{"formula": "BaBr6CdHg", "sg": "P312, No. 149", "xc": "r2SCAN+rVV10", "energy above the hull (EAH) [meV per atom]": 73, "atomisation energy per atom [eV/atom]": 2.77, "crystal density [g cm⁻³]": 5.04, "spin-orbit-corrected formation energy per atom [eV/atom]": -1.303}
{"formula": "Mn3Nb2Ni", "sg": "P63/mmc, No. 194", "xc": "DFT (r2SCAN)", "average Bader volume of Nb [Å^3]": 15.9, "average Bader volume of Mn [Å^3]": 13.0, "average Bader volume of Ni [Å^3]": 14.5}
{"formula": "AcO6Ra2Ru", "sg": "C2/m, No. 12", "xc": "DFT (r2SCAN)", "me* along b [m_e]": 0.78, "me* along c [m_e]": 0.82, "conduction-band effective mass along the bc-plane normal [m_e]": 13}
{"formula": "AlTi4Zn3", "sg": "Pmmm, No. 47", "xc": "DFT (r2SCAN)", "normalized volume derivative of the magnetic moment, (V/M)(dM/dV)": 0.78, "bulk modulus under hydrostatic loading [GPa]": 115}
{"formula": "Chevrel phase CaMo6S8", "xc": "DFT (r2SCAN)", "volume-normalised absorption cross-section of a small spherical particle in water over 400–700 nm [μm²/μm³]": 7.9, "volume-normalised absorption cross-section of a small spherical particle in water over 700–1350 nm [μm²/μm³]": 1.7}
{"formula": "C4H7N3O2S", "sg": "P2/c, No. 13", "xc": "r2SCAN+rVV10", "calculated lowest direct bandgap [eV]": 3.43}
{"formula": "ordered Cs1.5Na0.5WO4", "sg": "P-3m1, No. 164", "xc": "DFT (r2SCAN)", "Pugh's ductility index (B/G)": 2.24, "longitudinal wave speed cL [km/s]": 2.85, "transverse wave speed cT [km/s]": 1.51, "mean acoustic wave velocity [km/s]": 1.68, "Debye characteristic temperature [K]": 183, "minimum lattice contribution to the thermal conductivity [W/m·K]": 0.43}
{"formula": "C36H12F4N4", "sg": "P-1, No. 2", "xc": "r2SCAN+rVV10 shifted to the HSE06 gap", "calculated excess of the optical onset over the energy gap [eV]": 0.01, "threshold energy for direct absorption of 10 per micrometer [eV]": 0.84, "α_direct at λ = 589 nm [per μm]": 1.6, "ideal solar cell efficiency for a 0.5 μm thick absorber with direct absorption only [%]": 18.9}
{"formula": "Br5CsLiPu", "sg": "C2/c, No. 15", "xc": "r2SCAN+U", "average partial charge on cesium by Bader partitioning [e]": 0.87, "average partial charge on lithium by Bader partitioning [e]": 0.91, "average partial charge on plutonium by Bader partitioning [e]": 1.96, "average partial charge on bromine by Bader partitioning [e]": -0.75}
{"formula": "SSi3Te3Y8", "sg": "R-3m, No. 166", "xc": "r2SCAN+rVV10", "imaginary part of the interband dielectric function at 0.5 eV": 38, "imaginary part of the interband dielectric function at 0.75 eV": 13, "imaginary part of the interband dielectric function at 1 eV": 8.5, "imaginary part of the interband dielectric function at 1.25 eV": 10, "imaginary part of the interband dielectric function at 1.5 eV": 11, "imaginary part of the interband dielectric function at 2 eV": 12}
{"formula": "Ba2CoCuN", "sg": "P4/mmm", "xc": "DFT (r2SCAN)", "nearest-neighbour Co–N distance [Å]": 1.78, "nearest-neighbour Ba–N distance [Å]": 2.86, "nearest-neighbour Ba–Cu distance [Å]": 3.37}
{"formula": "Hf4InN", "sg": "P2/m, No. 10", "xc": "DFT (r2SCAN)", "number of 2p electrons per nitrogen atom in filled states": 4.1, "barycentre of the filled part of the N 2p band referenced to the Fermi energy [eV]": -5.32}
{"formula": "La2ZnGa4Al3", "sg": "P-4m2", "xc": "DFT (r2SCAN)", "imaginary part of the interband dielectric function at 3 eV": 20, "imaginary part of the interband dielectric function at 5 eV": 6.6}
{"formula": "Y2MgS4", "sg": "Pnma", "xc": "DFT (r2SCAN)", "bulk modulus B [GPa]": 66}
{"formula": "AlBiSe", "sg": "P21/m, No. 11", "xc": "r2SCAN+rVV10", "bulk modulus B [GPa]": 20}
{"formula": "AgLiPu2S4", "sg": "P2/m, No. 10", "xc": "DFT (r2SCAN)", "heat of formation [eV/atom]": -1.64}
{"formula": "AgBa2Pt4Sn3", "sg": "P-4m2, No. 115", "xc": "DFT (r2SCAN)", "crystal density [g cm⁻³]": 10.5}
{"formula": "anti-CdCl2-type Cs2O", "sg": "R-3m", "xc": "r2SCAN+rVV10", "n-type DOS effective mass [m_e]": 0.38, "NC (300 K) [cm^-3]": 5.8e+18, "energy separation to the next conduction band [eV]": 2.21, "hole mass [m_e]": 3.0, "hole density-of-states effective mass [m_e]": 5.6, "Nv at 300 K [cm^-3]": 3.4e+20}
{"formula": "Au5CuZn8", "sg": "I-4, No. 82", "xc": "DFT (r2SCAN)", "heat of formation [eV/atom]": -0.11}
{"formula": "Ga5RhSc3", "sg": "Amm2, No. 38", "xc": "DFT (r2SCAN)", "ħω_p [eV]": 2.66, "Fermi velocity vF (rms) [×10⁵ m/s]": 3.64, "bulk resistivity × electron mean free path [×10⁻¹⁶ Ω m²]": 26.9, "minimum plasma frequency [eV]": 1.95, "maximum plasma energy ħω_p [eV]": 3.53, "resistivity × MFP along the best axis [×10⁻¹⁶ Ω m²]": 16.9}
{"formula": "La6SiSb2S3", "sg": "C2/m", "xc": "r2SCAN+rVV10", "partial DOS of La 5d states at EF per eV and La atom": 0.53, "partial DOS of La 4f states at EF per eV and La atom": 0.083, "partial DOS of Si 3p states at EF per eV and Si atom": 0.15, "partial DOS of Sb 5s states at EF per eV and Sb atom": 0.001, "partial DOS of Sb 5p states at EF per eV and Sb atom": 0.10, "partial DOS of S 3p states at EF per eV and S atom": 0.048}
{"formula": "PdPt3Se8", "sg": "R-3m, No. 166", "xc": "r2SCAN+rVV10", "bulk modulus B [GPa]": 40}
{"formula": "As4Cu3Sr2", "sg": "P-4m2, No. 115", "xc": "DFT (r2SCAN)", "number of 3d electrons per copper atom in filled states": 9.7, "barycentre of the filled part of the Cu 3d band referenced to the Fermi energy [eV]": -3.29, "number of 4s electrons per arsenic atom in filled states": 1.7, "barycentre of the filled part of the As 4s band referenced to the Fermi energy [eV]": -11.32, "number of 4p electrons per arsenic atom in filled states": 4.1, "barycentre of the filled part of the As 4p band referenced to the Fermi energy [eV]": -3.38}
{"formula": "LiBi(BO3)2", "sg": "R-3", "xc": "DFT (r2SCAN)", "number of 6s electrons per bismuth atom in filled states": 1.1, "centroid of the occupied Bi 6s PDOS (E_VBM = 0) [eV]": -9.39, "number of 6p electrons per bismuth atom in filled states": 1.1, "centroid of the occupied Bi 6p PDOS (E_VBM = 0) [eV]": -4.80, "number of 2p electrons per boron atom in filled states": 1.0, "centroid of the occupied B 2p PDOS (E_VBM = 0) [eV]": -4.15}